DFT results

Compound; Symmetry; Theory; Result
Nb2PdS6; C2/m; r2SCAN+rVV10; "electrons per atom (filled shells, Pd 4d) 8.8; band centre from the Fermi level (filled shells, Pd 4d) -3.49 eV; electrons per atom (filled shells, Nb 4d) 3.8; electrons per atom (filled shells, S 3p) 4.4; band centre from the Fermi level (filled shells, S 3p) -3.32 eV"
Mg2Rh5CuSi2; P4/mbm; DFT (r2SCAN); "nearest neighbours (Rh–Si) 2.30 Å; nearest neighbours (Rh–Cu) 2.58 Å; nearest neighbours (Mg–Si) 2.66 Å"
orthorhombic Ga3Te3I; #62; r2SCAN+rVV10; "electron mass (along b) 0.14 m_e; electron mass (along a) 0.37 m_e; electron mass (along c) 1.1 m_e"
triclinic C12H14CoN4O4S2; #2; r2SCAN+rVV10; site moments (Co) 2.55 μB
tetragonal CsK3H4; #139; r2SCAN+rVV10; "field gradient Vzz (Cs) 5.68 ×10²¹ V/m²; field gradient's asymmetry (Cs) 0.00; quadrupole coupling size (Cs) 0.471 MHz; highest NQR line (Cs) 0.101 MHz"
MgCo2NiC; P4/mmm; DFT (r2SCAN); "interband ε2 (3 eV) 8.3; interband ε2 (5 eV) 7.1"
Al2GeS; I-42d; DFT (r2SCAN); "energy above hull 41 meV/atom; cohesive energy 4.01 eV/atom; density 3.01 g/cm³"
Li4Cr2(HPO4)3(PO4); P1; r2SCAN+U; volume 10.1 Å³ per atom
Ti2CoB2; P4/mbm; DFT (r2SCAN); states at the Fermi level 0.39 per eV per atom
orthorhombic LaCrOS2; #62; DFT (r2SCAN); "mean field temperature 143 K; Curie Weiss temperature 143 K; magnon bandwidth 40 meV"
AgTeSe; P1; r2SCAN with spin–orbit coupling; "valence spin splitting 10 meV; valence spin splitting coefficient α 0.44 eV Å; conduction spin splitting 27 meV; conduction spin splitting coefficient α 0.54 eV Å"
triclinic C8H8O2Se; #2; r2SCAN+rVV10; "mean Bader basin volume (C) 9.2 Å³; mean Bader basin volume (H) 6.4 Å³; mean Bader basin volume (O) 15.5 Å³; mean Bader basin volume (Se) 25.3 Å³"
orthorhombic Ba3Mg2Ga2; #57; DFT (r2SCAN); formation energy -0.28 eV per atom
triclinic Li4Ti3V5O16; #1; r2SCAN+U; "energy above hull 19 meV/atom; density 4.01 g/cm³"
Rb8At3Br4; C2/m; r2SCAN+rVV10; "mean Bader charge (Rb) 0.80 e; mean Bader charge (At) -0.81 e; mean Bader charge (Br) -0.87 e"
monoclinic LaCuO3; #14; DFT (r2SCAN); "quadrupole coupling size (Cu) 79.0 MHz; highest NQR line (Cu) 39.5 MHz"